Computed values

tetragonal trisodium vanadate (Na3VO4) (space group I-42m, no. 121), (100) slab, 10.0 Å film | DFT (PBEsol) | calculated lowest direct band-gap energy E_dir 2.801 eV
VS2 (space group P-3m1), sheet, 4 layers | PBE+D3(BJ) | D(E) averaged from about 0.2 eV below to about 0.2 eV above E_F 0.682 states/eV per atom